{"compound": "tetragonal Ag2CuAsS4", "space_group": "#82", "system": "Au at the Ag position (site 1 of 2), sublattice concentration 1/8", "method": "r2SCAN meta-GGA", "lattice constant a [Å]": 5.692, "lattice constant c [Å]": 10.34, "mean distance from the doped site to its 4 nearest neighbours [Å]": 2.499, "change in volume per atom [%]": -0.232}
{"compound": "Sc2RuZn2", "space_group": "I4/mmm", "system": "Mg substituting for Zn, 1 in 10", "method": "r2SCAN meta-GGA", "lattice constant a [Å]": 3.241, "lattice constant c [Å]": 16.39, "mean distance from the doped site to its 4 nearest neighbours [Å]": 2.753, "change in volume per atom [%]": 1.679}
{"compound": "WAlO4", "space_group": "Cmmm", "system": "B substituting for O (next to 1 Al and 2 W), 25% B", "method": "r2SCAN meta-GGA", "lattice constant a [Å]": 6.356, "lattice constant b [Å]": 7.374, "lattice constant c [Å]": 2.821, "mean distance from the doped site to its 3 nearest neighbours [Å]": 2.276, "change in volume per atom [%]": 11.34}
{"compound": "orthorhombic AgRhSnS4 (silver rhodium tin sulfide)", "space_group": "#74", "method": "r2SCAN meta-GGA", "lattice constant a [Å]": 7.309, "lattice constant b [Å]": 7.469, "lattice constant c [Å]": 10.41}
{"compound": "trigonal NbWSi2C4", "space_group": "#156", "system": "N at the C position (next to 1 Si and 3 W), sublattice concentration 1/16", "method": "r2SCAN meta-GGA", "lattice constant a [Å]": 3.134, "lattice constant c [Å]": 11.07, "mean distance from the doped site to its 4 nearest neighbours [Å]": 2.055, "change in volume per atom [%]": -0.620}
{"compound": "monoclinic MgTiTa2O8 (magnesium titanium tantalum oxide)", "space_group": "#5", "system": "Al at the Ti position, sublattice concentration 1/4", "method": "r2SCAN meta-GGA", "lattice constant a [Å]": 6.617, "lattice constant b [Å]": 10.49, "lattice constant c [Å]": 4.832, "mean distance from the doped site to its 4 nearest neighbours [Å]": 1.821, "change in volume per atom [%]": -0.560}
{"compound": "C54 TiSi2", "space_group": "Fddd", "system": "Ge substituting for Si, 1 in 24", "method": "r2SCAN meta-GGA", "lattice constant a [Å]": 4.787, "lattice constant b [Å]": 8.239, "lattice constant c [Å]": 8.539, "mean distance from the doped site to its 10 nearest neighbours [Å]": 2.692, "change in volume per atom [%]": 0.559}
{"compound": "hexagonal ScTe (scandium telluride)", "space_group": "#194", "system": "Au at the Sc position, sublattice concentration 1/16", "method": "r2SCAN meta-GGA", "lattice constant a [Å]": 4.158, "lattice constant c [Å]": 13.73, "mean distance from the doped site to its 6 nearest neighbours [Å]": 2.963, "change in volume per atom [%]": 1.166}
{"compound": "hexagonal intermetallic Ti3In3Al2", "space_group": "#189", "method": "r2SCAN meta-GGA", "lattice constant a [Å]": 7.434, "lattice constant c [Å]": 3.088, "density [g/cm³]": 6.090, "mean distance to the nearest neighbour [Å]": 2.794, "shortest distance between two atoms [Å]": 2.746}
{"compound": "TiNbW4N6", "space_group": "Pmm2", "method": "r2SCAN meta-GGA", "lattice constant a [Å]": 2.879, "lattice constant b [Å]": 8.530, "lattice constant c [Å]": 4.983}
{"compound": "trigonal AuAgF6 (gold silver fluoride)", "space_group": "#149", "system": "S at the F position, sublattice concentration 1/18", "method": "HSE06 hybrid DFT", "lattice constant a [Å]": 5.521, "lattice constant c [Å]": 5.156, "mean distance from the doped site to its nearest neighbour [Å]": 2.303, "change in volume per atom [%]": 2.909}
{"compound": "triclinic MnBi2S4 (manganese bismuth sulfide)", "space_group": "#2", "method": "r2SCAN meta-GGA", "remark": "not the ground state", "lattice constant a [Å]": 3.921, "lattice constant b [Å]": 6.653, "lattice constant c [Å]": 13.65}
{"compound": "rhombohedral Hf3Ti4C7 (hafnium titanium carbide)", "space_group": "#166", "system": "Ta at the Hf position (site 2 of 2), 16.7% Ta-doped", "method": "r2SCAN meta-GGA", "lattice constant a [Å]": 3.157, "lattice constant c [Å]": 53.84, "mean distance from the doped site to its 6 nearest neighbours [Å]": 2.223, "change in volume per atom [%]": -0.941}
{"compound": "monoclinic TaO2 (tantalum oxide)", "space_group": "#14", "method": "r2SCAN meta-GGA", "lattice constant a [Å]": 5.689, "lattice constant b [Å]": 4.850, "lattice constant c [Å]": 5.689, "density [g/cm³]": 10.11, "mean distance to the nearest neighbour [Å]": 1.970, "β of the conventional cell [°]": 117.0, "measured": "TaO2 (phase not stated): density 10 g/cm³ (tetragonal)"}
{"compound": "tetragonal intermetallic Y2Sc3", "space_group": "#139", "system": "Ta at the Sc position (next to 8 Sc and 4 Y), sublattice concentration 1/15", "method": "DFT (PBEsol)", "lattice constant a [Å]": 3.344, "lattice constant c [Å]": 23.20, "mean distance from the doped site to its 12 nearest neighbours [Å]": 3.188, "change in volume per atom [%]": -1.725}
{"compound": "trigonal TaSnS3Se", "space_group": "#156", "system": "Pb at the Sn position, sublattice concentration 1/4", "method": "r²SCAN+D3(BJ)", "lattice constant a [Å]": 3.566, "lattice constant c [Å]": 11.99, "mean distance from the doped site to its 6 nearest neighbours [Å]": 2.632, "change in volume per atom [%]": 1.043}